First-principles data

1. Ag4Al3 [Immm], +2% biaxial strain in the (001) plane: EAM (force field) (remark: doubtful: it relaxed to a cell whose proportions differ from the given one's by over 8%) frequency of the lowest Γ-point optical mode (negative values denote imaginary frequencies) 26.28 cm⁻¹
2. Zr2MgAl [Pmmm]: GGA-PBEsol frequency of the lowest Γ-point optical mode (negative values denote imaginary frequencies) 112.2 cm⁻¹, electron-phonon coupling strength λ 0.448, electron mean free path at 300 K 4.471 nm